HSE06 on r2SCAN geometries run on amorphous In-Ga-O with In:Ga = 3:1, O atom (bonded to 4 In at 2.08 to 2.28 Å), quenched sample no. 1, free of defects (remark: such values missed their lab check; a learned potential made the glass) finished: quadrupole coupling C_Q of ¹⁷O = 1.59 MHz
harmonic transition-state theory on optB88-vdW//rev-vdW-DF2 run on Al(CH₃)₃* + TiCl₄* ⟶ Al(CH₃)₃Cl* + TiCl₃* step at the Al-terminated γ-TiAl (110) slab (remark: the same calculation in rev-vdW-DF2 missed its lab check on barriers; only an estimate, as no saddle converged; further bonds break past the saddle) finished: log10 of the forward rate constant in s⁻¹ (200 °C, per site at unit coverages) = -2.5, log10 of the forward rate constant in s⁻¹ (300 °C, per site at unit coverages) = 0.0, log10 of the forward rate constant in s⁻¹ (400 °C, per site at unit coverages) = 1.7, log10 of the backward rate constant in s⁻¹ (300 °C, per site at unit coverages) = 3.9
GGA-PBEsol run on orthorhombic antipolar HfO₂ (space group No. 61, Pbca) containing gallium on 18.8% of its cation sites and charge-balancing oxygen vacancies on 4.69% of its O sites, fully relaxed, single Hf₂₆Ga₆O₆₁ SQS (remark: not checked against measurements) finished: energy relative to the polar Pca21 phase = -7.8 meV per formula unit
r2SCAN on r2SCAN+rVV10 geometries run on bare, unpassivated (1̄11) surface of the monoclinic polymorph of HfO₂, Al atom (bonded to 2 C and Cl, and to O of the surface) of intact adsorbed AlMe2Cl, adsorbate coverage of 0.76 per nm² finished: Bader charge of Al (ground state) = 2.35 e, Bader charge of Al (with the core hole, counting its charge) = 2.50 e, adsorbate's gain of Bader electrons with the core hole (which overstates the charge transfer) = 0.22
B2GP-PLYP-D3(BJ)//ωB97X-D3(BJ) run on gas-phase ion-pair formation e⁻ + ZnEt2(PMe3) → ZnEt(PMe3)⁺ + C2H5⁻ + e⁻ (remark: not checked against measurements) finished: thermochemical threshold energy at 0 K = 7.47 eV
r²SCAN run on amorphous 1:3:6 indium-gallium-zinc oxide, O atom (bonded to 1 Ga and 3 Zn; 3.68 Å from the defect) at an O vacancy (charge 0; the missing O was bonded to 1 Ga and 2 Zn; nearest metals Zn at 1.6 Å, Ga at 1.6 Å, Zn at 2.2 Å, Zn at 2.6 Å and Ga at 3.3 Å) (remark: such values missed their lab check; a learned potential made the glass; the sign means little, as η is near 1) finished: quadrupole coupling C_Q of ¹⁷O = 1.78 MHz, field-gradient asymmetry η = 0.94
HSE run on beryllium- and germanium-codoped wurtzite AlN, with 8.33% and 8.33% of cation sites occupied, respectively, fully relaxed, single Al₄₀Be₄Ge₄N₄₈ SQS (remark: this method missed its lab check) finished: calculated band gap (counting any defect levels) = 4.7 eV
r²SCAN run on polar orthorhombic (Pca21) ZrO2 with Al on 6.25% of the cation sites and compensating vacancies on 1.56% of the O sites, (001) film at +1% biaxial strain, one quasi-random Zr30Al2O63 cell, uniform polarization reversal with oxygen crossing the cation planes, through Pbcm (remark: the same calculation in r2SCAN+rVV10 missed its lab check; real films switch at far lower fields) finished: intrinsic coercive field from the path's steepest slope (forward) = 17.6 MV/cm, intrinsic coercive field from the path's steepest slope (backward) = 14.4 MV/cm
r2SCAN+rVV10 run on amorphous TiO₂ surface with an OH density of 4.1 nm⁻², reaction C3H9Si* + H2 → C3H10Si + H* at a full inhibitor layer of (dimethylamino)trimethylsilane (bound by SiMe3(NMe2) + H* → SiC3H9* + C2H7N; 3.4 per nm²), surface cell area 1.46 nm² (remark: one patch of a glass that a learned potential made) finished: Bader charge of the reacting O atom at the transition state = -1.21 e, Bader charge of the reacting Si atom at the transition state = 2.90 e
DD-PBE0 on HSE06 geometries run on alpha-quartz SiO₂ in P3₂21, Ir(Si), charge -3, spin 1, about C1 symmetry, nucleus: Si with 4 O at 1.56 to 1.65 Å, 3.36 Å from the atom with the most spin (remark: the ground state is unsure; the isotropic part lacks core polarization) finished: isotropic ²⁹Si hyperfine coupling a = -3.46 MHz, axial ²⁹Si hyperfine coupling b (A∥ = a + 2b) = -0.87 MHz
r2SCAN+rVV10//rev-vdW-DF2 run on the reaction Rh(CH2CHCH2)3* → Rh(CH2CHCH2)2* + CH2CHCH2* on Si-terminated MnP-type RhSi(011) (axes b < a < c) (remark: this method puts whole depositions too far uphill) finished: reaction energy (each species adsorbed separately) = -2.45 eV
ωB97X-D3(BJ) run on the reactant complex of the gas-phase reaction HfCl4 + HOSiH2OSiH2OH → Hf(OSiH2OSiH2OH)Cl3 + HCl, singlet; second reactant: a molecular model of a pair of neighbouring silanols; surface modeled: silica finished: entropy at 298 K and 1 bar relative to the separated reactants = -203.6 J/(mol K), Hf-O distance (additional bond between the two reactants) = 2.32 Å, Hf-O Mayer bond order (additional bond between the two reactants) = 0.34, total Hirshfeld charge on the first reactant's atoms = -0.31 e
r2SCAN on HSE06 geometries run on monoclinic ZrO2 in P21/c, C on O's site, charge -1, spin 1/2, on the O site with 4 Zr at a mean 2.21 Å, about C1 symmetry, nucleus: O with 4 Zr at 2.16 to 2.25 Å, 2.69 Å from the atom with the most spin (remark: this charge is never the stable one) finished: quadrupole coupling eQVzz/h of ¹⁷O = -0.70 MHz, net spin on the atom (in its Voronoi cell) = 0.034 electrons
DD-RSH-CAM run on ZnInGaO₄ in R3m, Hf(Ga) (remark: a further charge may be stable; this method missed its lab check) finished: highest stable charge = 1 e, lowest stable charge = 0.00 e
PBE0-D3(BJ) run on gaseous [ZnH(NEt2)]2 finished: dipole moment = 0.43 D, HOMO energy = -6.26 eV, calculated HOMO-LUMO gap = 5.74 eV, zero-point energy = 763.7 kJ/mol, standard entropy at 298 K = 570 J/(mol K), harmonic wavenumber of the strongest infrared band = 1869 cm-1
rev-vdW-DF2 run on Al(C₂H₅)Cl surface species on a RuAl(100) slab with aluminum termination finished: Al-Cl bond length within the adsorbate = 2.31 Å
r2SCAN+rVV10 run on NH₂ on the wurtzite ZnO (101̄0) surface, bare, 0.75 intact molecules per nm² (remark: a self-trapped state could be lower; the gap nearly closes, so it's sensitive to the cell and method) finished: nonlocal dispersion term of the adsorption energy = -0.11 eV, zero-point energy change on adsorption = 0.20 eV, highest harmonic wavenumber of the adsorbate = 3566 cm-1
r²SCAN run on amorphous Ga-Zn-O with Ga:Zn = 2:1, O atom (bonded to 2 Ga and 1 Zn; 3.02 Å from the defect) at an O vacancy holding one H (charge +1; as H on metal; the missing O was bonded to 3 Ga; nearest metals Ga at 1.9 Å, Ga at 2.4 Å, Ga at 2.6 Å, Ga at 3.0 Å and Zn at 3.3 Å) (remark: such values missed their lab check; a learned potential made the glass; includes a lasting rearrangement of the glass) finished: quadrupole coupling C_Q of ¹⁷O = -5.27 MHz, field-gradient asymmetry η = 0.45
r2SCAN+rVV10 on rescaled rev-vdW-DF2 geometries run on one As atom filling a single Nb vacancy 4.1 Å beneath the Si-terminated (101̄2) facet of NbSi₂ (remark: the same calculation in rev-vdW-DF2 missed its lab check on pure metals; metastable, as a structure with a displaced host atom lies lower) finished: substitution energy (As taken from gaseous AsH3 minus 3/2 H2, Nb returned to solid Nb) = 4.00 eV
optB88-vdW//r2SCAN+rVV10 run on amorphous Si3N4 with 4.3 NH2 and 4.3 NH per nm², full inhibitor layer of trichloro(propyl)silane (bound by Si(nPr)Cl3 + H* → SiC3H7Cl2* + HCl), 1.16 nm² cell, 2.6 molecules per nm² (remark: r2SCAN+rVV10 missed its lab check on layers' densities and losses; one patch of a glass that a learned potential made; sensitive to the site; the slab has a lower form) finished: mean reaction energy per molecule = -0.41 eV, reaction energy of putting back the most weakly held molecule = -0.25 eV
vdW-DF2 run on HfCl₄ adsorbed on Mo(110)-(2×1)-O with 0.5 ML O in threefold hollows, 0.89 intact molecules per nm² (remark: at best metastable, as a reacted form is lower in r2SCAN+rVV10) finished: shortest bond from adsorbate Hf to surface O = 2.23 Å
harmonic transition-state theory on RPBE//rev-vdW-DF2 run on SiI* + H* → HI* + Si* on the Ni-terminated δ-Ni₂Si(100) surface (b < a < c) (remark: the surface itself rearranges; a lower path, on which other bonds change too, may exist) finished: log10 of the backward rate constant in s⁻¹ (300 °C, per site at unit coverages) = 7.8
PBEsol on r2SCAN+rVV10 geometries run on a free-standing (100) film of 6 cation layers cut from polar orthorhombic (Pca21) Hf0.5Zr0.5O2, polar axis c, Hf and Zr in alternate planes, 1×2 cell, bare, doped with 1 La for Hf and 1 interstitial H per 51 Å² cell, dopants in the second cation layer at the face with the lower vacuum level before doping (remark: the same calculation in r2SCAN+rVV10 missed its lab check; includes a move of the H to the surface) finished: segregation energy from the film's middle (negative if favorable) = -0.901 eV per La
CCSD(T)//ωB97X-D3(BJ) run on gas-phase electron-impact dissociative ionization Os(OH) + e⁻ → Os⁺ + OH + 2e⁻ (remark: not checked against measurements; includes a large, rough spin-orbit shift) finished: thermochemical threshold energy at 0 K = 11.85 eV